Calculated properties

formula	system	functional	remark	result
vapor-phase conversion of IrCl(CO)3 and AlI3 into IrI(CO)3 and AlClI2 by exchange of ligands	-	r2SCAN-D4//ωB97X-D3(BJ)	not checked against measurements	ΔHr(T = 298 K) -44.6 kJ/mol
oxidative addition of SiH2Cl2 at the Ir centre of Ir(Me-amd)(CO) in the gas phase to yield Ir(Me-amd)(SiH2Cl)Cl(CO)	Me-amd: N,N'-dimethylacetamidinate	PBE0-D3(BJ)//ωB97X-D3(BJ)	the same calculation in ωB97M-V missed its lab check on transition metals' reaction enthalpies	ΔHr(T = 298 K) -214.2 kJ/mol
protonolysis channel of the gas-phase Al(CH3)2Cl + (CH3)3CNH2 reaction leading to Al((CH3)3CNH)(CH3)2 + HCl	-	ωB97M-V//ωB97X-D3(BJ)	-	ΔHr(T = 298 K) 75.4 kJ/mol; reaction free energy ΔG at 100 °C and 1 bar 89.1 kJ/mol; reaction free energy ΔG at 200 °C and 1 bar 93.0 kJ/mol; reaction free energy ΔG at 300 °C and 1 bar 96.7 kJ/mol; reaction free energy ΔG at 400 °C and 1 bar 100.4 kJ/mol
gas-phase addition WOF4 + SiH3N(CH3)2 → W(N(CH3)2)(SiH3O)F4	-	PW6B95-D3(BJ)//ωB97X-D3(BJ) (ωB97X-V for some structures)	not checked against measurements	ΔHr(T = 298 K) -84.5 kJ/mol
gas-phase protonolysis CpRh(CO)2 + CH3SH → Rh(CH3S)(CO)2 + CpH	-	r2SCAN-D4//ωB97X-D3(BJ)	the same calculation in ωB97M-V missed its lab check on transition metals' reaction enthalpies	ΔHr(T = 298 K) 100.1 kJ/mol
the gas-phase oxidative addition Co(CH2CHCH2)(CO)2 + CH3CH2I → Co(CH2CHCH2)(C2H5)I(CO)2	-	r2SCAN-D4//ωB97X-D3(BJ)	the same calculation in ωB97M-V missed its lab check on transition metals' reaction enthalpies; the path may end in a higher isomer of the product	ΔHr(T = 298 K) -53.0 kJ/mol
the gas-phase protolysis TaH2Cl3 + H2 → TaH3Cl2 + HCl	-	r2SCAN-D4//ωB97X-D3(BJ)	the same calculation in ωB97M-V missed its lab check on transition metals' reaction enthalpies	ΔHr(T = 298 K) 153.2 kJ/mol
gas-phase abstraction Co(EtCp)2 + OH → Co(cyclo[C(CH2CH2)CHCHCHCH])(EtCp) + H2O	-	ωB97M-V//ωB97X-D3(BJ)	this method missed its lab check on transition metals' reaction enthalpies; a species has a lower, rearranged form	ΔHr(T = 298 K) -67.9 kJ/mol; reaction free energy ΔG at 100 °C and 1 bar -74.8 kJ/mol; reaction free energy ΔG at 200 °C and 1 bar -76.8 kJ/mol; reaction free energy ΔG at 300 °C and 1 bar -78.9 kJ/mol; reaction free energy ΔG at 400 °C and 1 bar -81.2 kJ/mol
oxidative addition W(CO)5(g) + GeH4(g) → WH(GeH3)(CO)5(g)	-	ωB97M-V//ωB97X-D3(BJ)	this method missed its lab check on transition metals' reaction enthalpies; a species has a lower, rearranged form	ΔHr(T = 298 K) -78.9 kJ/mol; reaction free energy ΔG at 100 °C and 1 bar -30.8 kJ/mol; reaction free energy ΔG at 200 °C and 1 bar -17.5 kJ/mol; reaction free energy ΔG at 300 °C and 1 bar -4.4 kJ/mol; reaction free energy ΔG at 400 °C and 1 bar 8.6 kJ/mol
gas-phase abstraction Si(CH3)3(N(CH3)2) + Cl → Si(CH2)(CH3)2(N(CH3)2) + HCl	-	PW6B95-D3(BJ)//ωB97X-D3(BJ)	-	ΔHr(T = 298 K) -8.7 kJ/mol
gas-phase protolysis Ti(NH2)2CpCl + NH3 → Ti(NH2)3Cp + HCl	-	CCSD(T)//ωB97X-D3(BJ)	the same calculation in ωB97M-V missed its lab check on transition metals' reaction enthalpies	ΔHr(T = 298 K) 96.0 kJ/mol
the gas-phase protolysis TaBr3Cl2 + HCl → TaBr2Cl3 + HBr	-	PBE0-D3(BJ)//ωB97X-D3(BJ)	the same calculation in ωB97M-V missed its lab check on transition metals' reaction enthalpies	ΔHr(T = 298 K) -0.5 kJ/mol
gas-phase silyl group transfer between BBr3 and SiH2Cl2 producing BBr2SiHCl2 and HBr	-	CCSD(T)//ωB97X-D3(BJ)	not checked against measurements	ΔHr(T = 298 K) 73.8 kJ/mol
the gas-phase oxygen transfer Rh(hfac)(CO)2 + N2O → RhO(hfac)(CO)2 + N2	hfac: hexafluoroacetylacetonate	PW6B95-D3(BJ)//ωB97X-D3(BJ)	the same calculation in ωB97M-V missed its lab check on transition metals' reaction enthalpies; a species has a lower, rearranged form	ΔHr(T = 298 K) 96.5 kJ/mol
isolated-molecule (gas-phase) reaction Zr(N(CH3)2)4 + CH3OH → Zr(N(CH3)2)3(CH3O) + HN(CH3)2	-	PBE0-D3(BJ)//ωB97X-D3(BJ)	the same calculation in ωB97M-V missed its lab check on transition metals' reaction enthalpies	ΔHr(T = 298 K) -67.5 kJ/mol
vapor-phase conversion of SiF3CH2CH3 and Zn(C2H5)2 into SiF2(CH2CH3)2 and Zn(C2H5)F by exchange of ligands	-	PBE0-D3(BJ)//ωB97X-D3(BJ)	not checked against measurements	ΔHr(T = 298 K) 29.1 kJ/mol
gas-phase ligand exchange ScCp2Cl + Si2H6 → ScHCp2 + SiH3SiH2Cl	-	ωB97M-V//ωB97X-D3(BJ)	not checked against measurements	ΔHr(T = 298 K) 127.3 kJ/mol; reaction free energy ΔG at 100 °C and 1 bar 122.3 kJ/mol; reaction free energy ΔG at 200 °C and 1 bar 121.0 kJ/mol; reaction free energy ΔG at 300 °C and 1 bar 119.6 kJ/mol; reaction free energy ΔG at 400 °C and 1 bar 118.1 kJ/mol
the gas-phase ligand exchange Ir(EtCp)(CO)2 + Al(CH3)3 → Ir(CH3)(CO)2 + Al(EtCp)(CH3)2	-	PW6B95-D3(BJ)//ωB97X-D3(BJ)	not checked against measurements	ΔHr(T = 298 K) 160.8 kJ/mol
formation of RhH(Me-amd)(PH2)(CO)2 from Rh(Me-amd)(CO)2 and PH3 by gas-phase oxidative addition	Me-amd: N,N'-dimethylacetamidinate	r2SCAN-D4//ωB97X-D3(BJ)	the same calculation in ωB97M-V missed its lab check on transition metals' reaction enthalpies	ΔHr(T = 298 K) 0.5 kJ/mol
gas-phase oxidative addition Ir(EtCp)(CO) + CH3CH2I → Ir(C2H5)(EtCp)I(CO)	-	ωB97M-V//ωB97X-D3(BJ)	this method missed its lab check on transition metals' reaction enthalpies; strong spin-orbit coupling is left out	ΔHr(T = 298 K) -272.9 kJ/mol; reaction free energy ΔG at 100 °C and 1 bar -195.3 kJ/mol; reaction free energy ΔG at 200 °C and 1 bar -174.1 kJ/mol; reaction free energy ΔG at 300 °C and 1 bar -153.1 kJ/mol; reaction free energy ΔG at 400 °C and 1 bar -132.1 kJ/mol
gas-phase formation of MoH3Cl2 and HCl from MoH2Cl3 and H2 by protonolysis	-	ωB97M-V//ωB97X-D3(BJ)	this method missed its lab check on transition metals' reaction enthalpies	ΔHr(T = 298 K) 84.8 kJ/mol; reaction free energy ΔG at 100 °C and 1 bar 79.7 kJ/mol; reaction free energy ΔG at 200 °C and 1 bar 78.2 kJ/mol; reaction free energy ΔG at 300 °C and 1 bar 76.9 kJ/mol; reaction free energy ΔG at 400 °C and 1 bar 75.7 kJ/mol
the gas-phase ligand exchange TaHCl4 + AlH3 → TaH2Cl3 + AlH2Cl	-	CCSD(T)//ωB97X-D3(BJ)	not checked against measurements	ΔHr(T = 298 K) -18.6 kJ/mol
abstraction SiH3N(CH3)2(g) + CF3(g) → SiH2N(CH3)2(g) + CHF3(g)	-	CCSD(T)//ωB97X-D3(BJ)	-	ΔHr(T = 298 K) -73.5 kJ/mol
vapor-phase conversion of WOF4 and SiH2I2 into WOF3I and SiH2FI by exchange of ligands	-	ωB97M-V//ωB97X-D3(BJ)	not checked against measurements	ΔHr(T = 298 K) -13.3 kJ/mol; reaction free energy ΔG at 100 °C and 1 bar -20.0 kJ/mol; reaction free energy ΔG at 200 °C and 1 bar -21.8 kJ/mol; reaction free energy ΔG at 300 °C and 1 bar -23.6 kJ/mol; reaction free energy ΔG at 400 °C and 1 bar -25.4 kJ/mol
vapor-phase conversion of NbCl5 and Ga(CH3)3 into Nb(CH3)Cl4 and Ga(CH3)2Cl by exchange of ligands	-	ωB97M-V//ωB97X-D3(BJ)	not checked against measurements	ΔHr(T = 298 K) -37.1 kJ/mol; reaction free energy ΔG at 100 °C and 1 bar -42.8 kJ/mol; reaction free energy ΔG at 200 °C and 1 bar -44.5 kJ/mol; reaction free energy ΔG at 300 °C and 1 bar -46.2 kJ/mol; reaction free energy ΔG at 400 °C and 1 bar -48.0 kJ/mol
vapor-phase conversion of WOF4 and Ga(CH3)3 into WO(CH3)F3 and Ga(CH3)2F by exchange of ligands	-	CCSD(T)//ωB97X-D3(BJ)	not checked against measurements	ΔHr(T = 298 K) 7.0 kJ/mol
gas-phase reaction between AlH(CH3)2 and atomic F yielding AlH(CH2)(CH3) and HF by abstraction	-	CCSD(T)//ωB97X-D3(BJ)	-	ΔHr(T = 298 K) -158.5 kJ/mol
gas-phase formation of AlBrF2 and HF from AlF3 and HBr by protonolysis	-	PBE0-D3(BJ)//ωB97X-D3(BJ)	-	ΔHr(T = 298 K) 19.3 kJ/mol
vapor-phase conversion of AlF3 and SiCl(CH3)3 into AlClF2 and SiF(CH3)3 by exchange of ligands	-	r2SCAN-D4//ωB97X-D3(BJ)	not checked against measurements	ΔHr(T = 298 K) -18.4 kJ/mol
vapor-phase conversion of SiH2I2 and AlI3 into SiHI3 and AlHI2 by exchange of ligands	-	PW6B95-D3(BJ)//ωB97X-D3(BJ)	not checked against measurements	ΔHr(T = 298 K) 62.8 kJ/mol
gas-phase ligand exchange Mo((CH3)3CN)2Cl2 + BH3 → MoH((CH3)3CN)2Cl + BH2Cl	-	ωB97M-V//ωB97X-D3(BJ)	not checked against measurements	ΔHr(T = 298 K) 19.3 kJ/mol; reaction free energy ΔG at 100 °C and 1 bar 10.5 kJ/mol; reaction free energy ΔG at 200 °C and 1 bar 8.0 kJ/mol; reaction free energy ΔG at 300 °C and 1 bar 5.5 kJ/mol; reaction free energy ΔG at 400 °C and 1 bar 3.0 kJ/mol
the gas-phase protolysis VCl4 + CH3CH(CH3)OH → V(CH3CH(CH3)O)Cl3 + HCl	-	ωB97M-V//ωB97X-D3(BJ)	this method missed its lab check on transition metals' reaction enthalpies	ΔHr(T = 298 K) -32.4 kJ/mol; reaction free energy ΔG at 100 °C and 1 bar -25.3 kJ/mol; reaction free energy ΔG at 200 °C and 1 bar -22.7 kJ/mol; reaction free energy ΔG at 300 °C and 1 bar -20.1 kJ/mol; reaction free energy ΔG at 400 °C and 1 bar -17.5 kJ/mol